DFT results

[PET-OMAD-S (machine-learned potential)] YLaAg4 (No. 216): longitudinal speed of sound in a polycrystal = 3.331 km/s, transverse speed of sound in a polycrystal = 1.412 km/s, elastic Debye temperature = 170.9 K
[MACE-MPA-0 (machine-learned potential)] Cd6ZrO8 (Fm-3m): longitudinal speed of sound in a polycrystal = 4.917 km/s, transverse speed of sound in a polycrystal = 2.467 km/s, elastic Debye temperature = 337.8 K
[PET-OMat-S (machine-learned potential)] TiBa2GeO6 (No. 225): longitudinal speed of sound in a polycrystal = 6.733 km/s, transverse speed of sound in a polycrystal = 3.944 km/s, elastic Debye temperature = 556.5 K
[PBEsol] PbSn2Ir3 (No. 155): longitudinal speed of sound in a polycrystal = 4.082 km/s, transverse speed of sound in a polycrystal = 1.994 km/s, elastic Debye temperature = 246.8 K
[PBEsol] Y2La2O4TeSe (No. 38): longitudinal speed of sound in a polycrystal = 4.325 km/s, transverse speed of sound in a polycrystal = 2.086 km/s, elastic Debye temperature = 259.9 K
[HSEsol] Ag2InGaSeTe3 (P1): longitudinal speed of sound in a polycrystal = 3.499 km/s, transverse speed of sound in a polycrystal = 1.710 km/s, elastic Debye temperature = 184.5 K
[PBEsol] CoNi3Pd2 (P2/m): longitudinal speed of sound in a polycrystal = 5.598 km/s, transverse speed of sound in a polycrystal = 2.801 km/s, elastic Debye temperature = 409.4 K
[PBEsol] Y4SeS5 (Cm): longitudinal speed of sound in a polycrystal = 4.894 km/s, transverse speed of sound in a polycrystal = 2.877 km/s, elastic Debye temperature = 322.9 K